DFT results

r²SCAN+rVV10 predicts that a free-standing (-201) film of 6 cation layers cut from β (C2/m) Ga2O3 (indexed on a 12.2 × 3.0 × 5.8 Å cell, 2×1 cell, with 6 H2O taken up on each face per 45 Å² cell) (remark: not checked against measurements) has a surface stress along the cell's 6.08 Å edge (positive if tensile) of 0.78 N/m, a surface stress perpendicular to the cell's 6.08 Å edge (positive if tensile) of 0.40 N/m and a magnitude of the shear surface stress along the cell's 6.08 Å edge of 0.04 N/m.